Within PBEsol ΔSCF on r2SCAN geometries, a Zr atom (bonded to 7 O at 2.06 to 2.28 Å; bonded to the added O; 2.7 Å into the orthorhombic Hf0.5Zr0.5O2 from the electrode's outer plane that the polarization points towards) at interstitial O (1.9 Å into the orthorhombic Hf0.5Zr0.5O2 from the electrode's outer plane that the polarization points towards) in a stack of W(001)/orthorhombic Hf0.5Zr0.5O2/W(001) stack with 6.0 extra O atoms per nm² (remark: atoms' shifts narrowly missed their lab check; one small model of the interface; the stack has a lower, rebuilt form; includes a wider rearrangement of the stack; a final state screened by an electron from the metal, up to 1 eV under the poorly screened one; the oxide's binding energies are probably too high) is found to have a Zr 3d core-level shift relative to the free ZrF4 molecule (solid BE from EF, molecular BE from E_vac) of -9.33 eV.